Computed values

1. Cs2SeBr6 (space group Fm-3m), +2.4% uniaxial strain along [111], other dimensions held: DFT (r2SCAN) calculated Eg (direct) 2.360 eV
2. BiSbTe3 (space group Cm), Cm order with 48% unlike pairs: PBE+D3(BJ) ρ 7.277 g/cm³, mean nearest-neighbour (NN) spacing 3.051 angstrom, lattice parameter a 20.22 angstrom, lattice constant b 4.328 angstrom, length of lattice vector c 14.16 angstrom, conventional unit-cell parameter β 128.0 deg
3. Cl2Co, 2D sheet: DFT (LDA) work function 5.9 eV
4. tetragonal HfO6Pb2Ti (space group P4mm, No. 99): DFT-PBEsol (remark: doubtful) Hf-site bond length averaged over the 6 nearest neighbours 2.075 angstrom
5. rhombohedral Li2NbO6Ta (space group R-3, No. 148), [1-100] axis strained uniaxially by +2%: DFT-PBEsol (remark: doubtful) electron band mass 0.60 m₀
6. orthorhombic CGePbSn (space group Pmm2, No. 25): optB88-vdW electronic density of states near the Fermi level (within about 0.2 eV) 0.271 states/eV per atom, Fermi-surface average of vF 6.533 10⁵ m/s
7. tetragonal AsGa2Sb (space group P-4m2, No. 115), +2.25% shear, axes [100] and [001]: DFT-PBE calculated E_gap 0.2 eV; vs expt.: unstrained GaAs0.5Sb0.5 (alloy, F-43m): band gap 0.81 eV
8. tetragonal AsIn2P (space group P-4m2, No. 115): DFT-PBE lattice parameter a 4.292 angstrom, length of lattice vector c 6.072 angstrom, ρ 4.982 g/cm³, mean nearest-neighbour (NN) spacing 2.614 angstrom, minimum distance from In to its nearest neighbors 2.599 angstrom, distance from In to its farthest first-shell neighbor 2.659 angstrom
9. monoclinic PdSi4TiZr2 (space group Pm, No. 6), -3.6% equibiaxial strain in (001), other strain components zero: PET-MAD-S 1.6 (machine-learned potential) elastic strain energy 46.38 meV per atom, average in-plane normal stress (+ tensile, − compressive) -13.61 GPa
10. orthorhombic AsNbO4 (space group Pna21, No. 33), [001] axis strained uniaxially by +0.8%: DFT-PBEsol volume 13 A^3/atom
11. F12MnSb2, 2D sheet, uniaxial strain of +1.5% in the sheet plane, transverse to the shortest primitive vector, no Poisson relaxation: DFT (r2SCAN) mean nearest-neighbour (NN) spacing 1.911 angstrom, thickness between the outermost atoms 7.340 angstrom, minimum distance from Mn to its nearest neighbors 2.114 angstrom, distance from Mn to its farthest first-shell neighbor 2.125 angstrom
12. orthorhombic MoO6Te (space group Pmn21, No. 31), +2% (010) biaxial strain: rev-vdW-DF2 (remark: doubtful) electronic density of states near the Fermi level (within about 0.4 eV) 0.181 states/eV per atom